Calculations on carbon incorporated interstitially at the coincidence phase boundary between Si-terminated, (111)-oriented CoSi2 and (0001)-oriented titanium (solute coverage 1 atom per 0.86 nm², 7:12 coincidence cell, 10.9° rotation, Ti strained -2.2% and -2.2%) with r²SCAN (remark: this method missed its lab check; an idealized interface, with no sites tried inside the Ti; the partner has distorted; the fracture surfaces are metastable; the host has moments that may be an artifact; the interface was relaxed in a higher electronic state; the conductor would break within itself first) yield a solute-induced change in the work of separation per solute atom in the Rice-Wang model, solute on the CoSi2 side after fracture (negative = embrittling) of 3.82 eV and a ΔW_sep/A, solute on the CoSi2 fracture surface of 0.71 J/m². With RPBE, we obtain for the Cu(111)/Si-terminated 3C-SiC(111) coincidence interface containing Ru (Γ = 1/0.72 atoms/nm², 13:9 interface supercell, twisted by 13.9°, SiC lattice strained -1.4% and -1.4%) (remark: the same calculation in r2SCAN missed its lab check; an idealized interface, with no sites tried inside the SiC; the conductor would break within itself first; includes a transfer of charge that parted faces wouldn't have) a solute-induced change in the work of separation per solute atom in the Rice-Wang model, solute on the SiC side after fracture (negative = embrittling) of -0.15 eV. With r²SCAN, we obtain for B solute at the Σ13 (510)/[001] symmetrical tilt grain boundary of bcc Mo (area per solute atom of 0.76 nm²) (remark: only its sign was checked against measurements) a Rice-Wang strengthening energy per solute atom (positive = strengthening, negative = embrittling), solute in its most stable site on either fracture surface of 0.80 eV and a change in the Griffith work of interfacial separation due to the solute (most stable site on either fracture surface) of 0.17 J/m². Calculations on Pd at the coincidence interface of Cu(111) with Ru(0001) (one solute atom per 0.72 nm², matched at 13:12 surface cells, rotated by 16.1°, Ru strained by -2.7% and -2.7%) with r²SCAN (remark: this method missed its lab check; an idealized interface, with no sites tried inside the Ru; the conductor would break within itself first) yield a change in ideal work of separation per segregant atom, Rice-Wang thermodynamic model, segregant on the Ru fracture surface (negative if embrittling) of 0.65 eV and a change in work of separation per unit area (solute on the Ru fracture surface) of 0.14 J/m². Calculations on Cl substituting for Si at the coincidence interface of B20 CoSi(001) with Ti(0001) (solute coverage 1 atom per 1.15 nm², 6:15 coincidence cell, 0° rotation, Ti strained 3.4% and -0.5%) with GGA-PBEsol (remark: the same calculation in r2SCAN missed its lab check; an idealized interface, with no sites tried inside the Ti; the partner has distorted; a lower structure may exist; a lower, rearranged form isn't counted; the interface was relaxed in a higher electronic state; the conductor would break within itself first) yield a change in ideal work of separation per segregant atom, Rice-Wang thermodynamic model, segregant on the Ti fracture surface (negative if embrittling) of -1.88 eV. With r²SCAN, we obtain for Cl on the Ti site at the (131) twin boundary in C54 TiSi2 (1 solute atom per 0.73 nm², axes chosen with a < b < c) (remark: not checked against measurements; a lower, rearranged form isn't counted) a Rice-Wang strengthening energy per solute atom (positive = strengthening, negative = embrittling), solute in its most stable site on either fracture surface of -4.61 eV, a change in the Griffith work of interfacial separation due to the solute (most stable site on either fracture surface) of -1.01 J/m² and an E(solute at its most stable site on either fracture surface) − E(solute substituted in bulk TiSi2) of -5.85 eV. Calculations on interfacial Sn in the coincidence cell of Cu(111) on Ta-terminated trigonal Ta2N(0001) (Γ = 1/0.72 atoms/nm², 13:9 interface supercell, twisted by 13.9°, Ta2N lattice strained -1.2% and -1.2%) with RPBE (remark: the same calculation in r2SCAN missed its lab check; an idealized interface, with no sites tried inside the Ta2N; the conductor would break within itself first) yield a change in ideal work of separation per segregant atom, Rice-Wang thermodynamic model, segregant on the Cu fracture surface (negative if embrittling) of -0.85 eV. With r²SCAN+rVV10, we obtain for Mn at the coherent interface of Cu(111) with two sheets of h-BN (one solute atom per 0.66 nm², matched at 1:1 surface cells, rotated by 0°, BN strained by 0.7% and 0.7%) (remark: the same calculation in r2SCAN missed its lab check; an idealized interface, with no sites tried inside the BN) a change in ideal work of separation per segregant atom, Rice-Wang thermodynamic model, segregant on the Cu fracture surface (negative if embrittling) of -0.06 eV and a change in work of separation per unit area (solute on the Cu fracture surface) of -0.01 J/m². With r²SCAN, we obtain for Cu substituting for Ir at the Σ3 (111)[1-10] symmetric tilt grain boundary in IrAl with the CsCl structure (area per solute atom of 0.62 nm²) (remark: not checked against measurements; the fracture surfaces are metastable; the host has moments that may be an artifact) a Rice-Wang strengthening energy per solute atom (positive = strengthening, negative = embrittling), solute in its most stable site on either fracture surface of -1.44 eV, a change in the Griffith work of interfacial separation due to the solute (most stable site on either fracture surface) of -0.37 J/m² and an E(solute at its most stable site on either fracture surface) − E(solute substituted in bulk IrAl) of -1.96 eV. With r²SCAN, we obtain for F at the Ir/TiN coincidence phase boundary with (111) planes facing each other and N-terminated TiN (Γ = 1/1.02 atoms/nm², 16:13 interface supercell, twisted by 13.9°, TiN lattice strained 0.8% and 0.8%) (remark: this method missed its lab check; an idealized interface, with no sites tried inside the TiN) a solute-induced change in the work of separation per solute atom in the Rice-Wang model, solute on the TiN side after fracture (negative = embrittling) of -2.39 eV and a ΔW_sep/A, solute on the TiN fracture surface of -0.37 J/m². Calculations on Ni at the fcc Cu Σ9 (221)[1-10] symmetric tilt GB (area per solute atom of 0.77 nm²) with GGA-PBEsol (remark: only its sign in r2SCAN was checked against measurements) yield a Rice-Wang strengthening energy per solute atom (positive = strengthening, negative = embrittling), solute in its most stable site on either fracture surface of 0.03 eV. Calculations on interstitial O at the Σ3 (112)[1-10] symmetric tilt grain boundary in L12 Al3Sc (area per solute atom of 1.64 nm²) with GGA-PBEsol (remark: not checked against measurements; the cut leaves faces that lie above the crystal's plain ones) yield a Rice-Wang strengthening energy per solute atom (positive = strengthening, negative = embrittling), solute in its most stable site on either fracture surface of -0.47 eV. Calculations on fcc Ir Σ7 (321)[-111] symmetrical tilt boundary containing S (area per solute atom of 0.83 nm²) with RPBE (remark: only its sign in r2SCAN was checked against measurements) yield a Rice-Wang strengthening energy per solute atom (positive = strengthening, negative = embrittling), solute in its most stable site on either fracture surface of -2.97 eV. With r²SCAN, we obtain for Cl substituting for Ti at the coincidence interface of C54 TiSi2(001) with Si-terminated 3C-SiC(111) (0.59 nm² per solute atom, 3:7 coincidence of surface unit cells, 10.7° in-plane rotation, strain in SiC of 1.6% and 1%, a-axis shortest and c-axis longest) (remark: this method missed its lab check; an idealized interface, with no sites tried inside the SiC; the two sides sheared, so it depends on the coverage; includes a transfer of charge that parted faces wouldn't have) a solute-induced change in the work of separation per solute atom in the Rice-Wang model, solute on the SiC side after fracture (negative = embrittling) of -3.62 eV and a ΔW_sep/A, solute on the SiC fracture surface of -0.98 J/m². With GGA-PBEsol, we obtain for interstitial F at the Σ3 (111)[1-10] symmetric tilt grain boundary in CsCl-type RuAl (one solute atom per 0.62 nm²) (remark: not checked against measurements; the fracture surfaces are metastable) a Rice-Wang strengthening energy per solute atom (positive = strengthening, negative = embrittling), solute in its most stable site on either fracture surface of -2.67 eV. With r²SCAN, we obtain for fluorine at the coincidence-lattice interface of iridium (111) with the aluminum-terminated (0001) face of α-phase Al2O3 (Γ = 1/0.77 atoms/nm², 3:1 interface supercell, twisted by 30°, Al2O3 lattice strained -1.1% and -1.1%) (remark: this method missed its lab check; an idealized interface, with no sites tried inside the Al2O3; the cell's two interfaces act on each other across the thin layer) a change in ideal work of separation per segregant atom, Rice-Wang thermodynamic model, segregant on the Ir fracture surface (negative if embrittling) of -2.13 eV and a change in work of separation per unit area (solute on the Ir fracture surface) of -0.44 J/m². With GGA-PBEsol, we obtain for Cl-for-Al substitution at the Σ9 (221)[1-10] STGB of CsCl-type NiAl (area per solute atom of 0.74 nm²) (remark: not checked against measurements; the cut leaves faces that lie above the crystal's plain ones) a Rice-Wang strengthening energy per solute atom (positive = strengthening, negative = embrittling), solute in its most stable site on either fracture surface of -3.67 eV. With RPBE, we obtain for Cl at the Rh(111)/N-terminated wurtzite AlN(000-1) coincidence interface (Γ = 1/0.75 atoms/nm², 4:3 interface supercell, twisted by 30°, AlN lattice strained -0.1% and -0.1%) (remark: the same calculation in r2SCAN missed its lab check; an idealized interface, with no sites tried inside the AlN) a change in ideal work of separation per segregant atom, Rice-Wang thermodynamic model, segregant on the Rh fracture surface (negative if embrittling) of -3.18 eV. Calculations on the Rh(111)/Si-terminated 3C-SiC(111) coincidence interface containing O (Γ = 1/0.75 atoms/nm², 4:3 interface supercell, twisted by 30°, SiC lattice strained 0.7% and 0.7%) with GGA-PBEsol (remark: the same calculation in r2SCAN missed its lab check; an idealized interface, with no sites tried inside the SiC; the conductor would break within itself first) yield a change in ideal work of separation per segregant atom, Rice-Wang thermodynamic model, segregant on the Rh fracture surface (negative if embrittling) of -1.83 eV. Calculations on Ni at the Σ5 (210)[001] symmetric tilt grain boundary in fcc Rh (one solute atom per 0.81 nm²) with RPBE (remark: only its sign in r2SCAN was checked against measurements) yield a change in Griffith work of interfacial separation per solute atom (Rice-Wang, negative if embrittling), solute kept at the site where cleavage finds it of 0.15 eV. With GGA-PBEsol, we obtain for Cl substituting for Co at the coincidence interface of Si-terminated CoSi2(111) with Si-terminated 3C-SiC(111) (Γ = 1/1.10 atoms/nm², 9:13 interface supercell, twisted by 13.9°, SiC lattice strained 1.5% and 1.5%) (remark: the same calculation in r2SCAN missed its lab check; an idealized interface, with no sites tried inside the SiC; a lower, rearranged form isn't counted) a solute-induced change in the work of separation per solute atom in the Rice-Wang model, solute on the CoSi2 side after fracture (negative = embrittling) of -2.77 eV. With GGA-PBEsol, we obtain for aluminum segregated at the Mo(110)∥Si-terminated 3C-SiC(111) coincidence interface (Γ = 1/0.84 atoms/nm², 6:5 interface supercell, twisted by 19.5°, SiC lattice strained 2.3% and 0.2%) (remark: the same calculation in r2SCAN missed its lab check; an idealized interface, with no sites tried inside the SiC) a change in ideal work of separation per segregant atom, Rice-Wang thermodynamic model, segregant on the Mo fracture surface (negative if embrittling) of -1.06 eV. With r²SCAN, we obtain for Zn at the Cu/TiN coincidence phase boundary with (111) planes facing each other and N-terminated TiN (Γ = 1/0.66 atoms/nm², 4:3 interface supercell, twisted by 30°, TiN lattice strained -2.4% and -2.4%) (remark: this method missed its lab check; an idealized interface, with no sites tried inside the TiN) a solute-induced change in the work of separation per solute atom in the Rice-Wang model, solute on the TiN side after fracture (negative = embrittling) of -0.41 eV and a ΔW_sep/A, solute on the TiN fracture surface of -0.10 J/m². Calculations on S at the (11-23)[1-100] symmetric tilt grain boundary in hcp Ru (one solute atom per 0.83 nm²) with r²SCAN (remark: only its sign was checked against measurements; the host has moments that may be an artifact) yield a Rice-Wang strengthening energy per solute atom (positive = strengthening, negative = embrittling), solute in its most stable site on either fracture surface of -2.92 eV and a change in the Griffith work of interfacial separation due to the solute (most stable site on either fracture surface) of -0.57 J/m².